First-principles data

## a free-standing (-111) film of 6 cation layers cut from monoclinic (P21/c) ZrO2, with 2 H2O taken up on each face, doped with 1 La for Zr and 1 interstitial H per 44 Å² cell, dopants in the second cation layer
LDA on r2SCAN+rVV10 geometries results
remark: the same calculation in r2SCAN+rVV10 missed its lab check
segregation energy from the film's middle (negative if favorable): -0.174 eV per La